Calculated properties

La₂Ga₃Ge (lanthanum gallium germanide) in P-6m2 by DFT-r2SCAN -> nearest-neighbour Ga–Ga distance 2.47 Å, NN Ga–Ge separation 2.47 Å, NN La–Ga separation 3.32 Å